First-principles data

crystal & symmetry & case & method & result \\
\hline
V6MnGa & P4/mmm, tetragonal & - & r²SCAN & cell volume per atom 13.2 A^3/atom \\
ZnSnBi2 & I-42d, tetragonal & (105)-oriented surface & r2SCAN+rVV10 & surface energy 0.60 J/m² \\
MnP-type IrSi & Pnma & - & PBEsol & magnetization M 0.00 μB per atom \\
Mn4Fe2Ga3 & C2/m, monoclinic & (11-6)-oriented surface & r²SCAN & surface energy 1.46 J/m² \\
Ti2V3C4 & C2/m & - & r²SCAN & modulus of rigidity (G) 164 GPa; Young's modulus (Y) 397 GPa \\
Sb5Se8 & F-43m, cubic & - & r2SCAN+rVV10 & modulus of rigidity (G) 4 GPa; Young's modulus (Y) 12 GPa \\
PdP2O6 & Pmna, orthorhombic & - & HSE06 & computed E_g^dir 4.10 eV \\
Li2Pd3Au7 & Fmmm, orthorhombic & - & anisotropic Eliashberg theory in r2SCAN & T_c (anisotropic Eliashberg, r2SCAN) 0.0 K \\
CuNbO3F & P-1 & - & r2SCAN+U & D_calc 5.35 g/cm^3; ΔE vs. competing phases 40 meV atom⁻¹ \\
BaBS3 & P21/c & - & r2SCAN+rVV10 & D_calc 3.02 g/cm^3; ΔE vs. competing phases 64 meV atom⁻¹; cohesive energy 4.83 eV atom⁻¹ \\
ordered PbZr0.5Ti0.5O3 & Fm-3m, cubic & - & r²SCAN & D_calc 8.16 g/cm^3; cohesive energy 5.89 eV atom⁻¹ \\
CuBe2GaSe4 & I-42m, tetragonal & - & r2SCAN with independent particles and HSE06's gap & reciprocal dispersive power 11.1; polarization-dependent absorption edge shift 0.36 eV; ε_∞ (IPA) 6.44 \\
TlCuZrS3 & Cmcm, orthorhombic & (010)-oriented surface & r²SCAN & surface energy 0.19 J/m² \\
Bi5Cu4S10 & C2/m, monoclinic & - & r2SCAN, with independent particles & film extinction coefficient at 365 nm 2.17; optical constant n of the film at a wavelength of 365 nm 3.26 \\
Lu3Mg2CrS8 & R-3m, rhombohedral & (0001)-oriented surface & r²SCAN & surface energy 0.90 J/m² \\
grossular (Ca3Al2Si3O12) & - & - & HSE06 & computed E_g^dir 7.07 eV \\